DFT results

* tetragonal LuZnSn$_2$ (P4/nmm): PBEsol+SOC Drude plasma frequency in the a direction 5.6 eV, ħω_p,c 4.3 eV
* tetragonal ScGeSe (P4/nmm): r2SCAN Drude plasma frequency in the a direction 6.5 eV, ħω_p,c 1.4 eV
* tetragonal Hf$_2$NbTe$_2$ (I4/mmm): r2SCAN Drude plasma frequency in the a direction 4.2 eV, ħω_p,c 1.5 eV
* BaAuGe3 (I4mm): PBEsol+SOC Drude plasma frequency in the a direction 5.6 eV, ħω_p,c 2.5 eV
* cubic TiW$_7$ (Im$\bar{3}$m): PBEsol+SOC plasma energy ħω_p 5.5 eV, RMS Fermi speed 0.71 ×10⁶ m/s, spin-summed density of states at the Fermi energy 0.36 per eV per atom, Eliashberg coupling constant λ 0.17, transport electron-phonon coupling constant 0.17, phonon energy at which the cumulative transport electron-phonon coupling reaches half its total 20 meV
* orthorhombic DyPdGa (Pnma): r2SCAN plasma energy ħω_p 3.9 eV, RMS Fermi speed 0.47 ×10⁶ m/s, electron–phonon coupling-weighted log-average phonon energy ħω_log 9.1 meV, Allen–Dynes root-mean-square phonon frequency ω$_2$ 12 meV, Eliashberg function moment 2∫ω α²F(ω) dω 76 meV², energy below which phonons contribute 50% of the EPC constant λ 9.4 meV
* tetragonal ZrTa$_2$N (P4/nmm): r2SCAN plasma energy ħω_p 4.6 eV, RMS Fermi speed 0.45 ×10⁶ m/s, spin-summed density of states at the Fermi energy 0.62 per eV per atom, Eliashberg coupling constant λ 0.56, transport electron-phonon coupling constant 0.64, phonon energy at which the cumulative transport electron-phonon coupling reaches half its total 16 meV
* BaNiZn2 (Cmcm): r2SCAN plasma energy ħω_p 4.1 eV, RMS Fermi speed 0.51 ×10⁶ m/s, spin-summed density of states at the Fermi energy 0.55 per eV per atom, Eliashberg coupling constant λ 0.46, transport electron-phonon coupling constant 0.45, phonon energy at which the cumulative transport electron-phonon coupling reaches half its total 11 meV
* TmRuGa3 (Pm-3m): r2SCAN plasma energy ħω_p 3.7 eV, RMS Fermi speed 0.53 ×10⁶ m/s, spin-summed density of states at the Fermi energy 0.32 per eV per atom, Eliashberg coupling constant λ 0.37, transport electron-phonon coupling constant 0.39, phonon energy at which the cumulative transport electron-phonon coupling reaches half its total 14 meV
* ScPd (Pm-3m): r2SCAN plasma energy ħω_p 6.8 eV, RMS Fermi speed 0.72 ×10⁶ m/s, spin-summed density of states at the Fermi energy 0.60 per eV per atom, Eliashberg coupling constant λ 0.35, transport electron-phonon coupling constant 0.45, phonon energy at which the cumulative transport electron-phonon coupling reaches half its total 8.4 meV
* CrB-type YGe: r2SCAN Drude plasma frequency in the a direction 2.0 eV, plasma frequency along the b axis 3.0 eV, ħω_p,c 5.7 eV
* cubic TaO (tantalum monoxide) (Pm$\bar{3}$m): r2SCAN plasma energy ħω_p 5.4 eV, RMS Fermi speed 0.72 ×10⁶ m/s, electron–phonon coupling-weighted log-average phonon energy ħω_log 20 meV, Allen–Dynes root-mean-square phonon frequency ω$_2$ 27 meV, Eliashberg function moment 2∫ω α²F(ω) dω 370 meV², energy below which phonons contribute 50% of the EPC constant λ 17 meV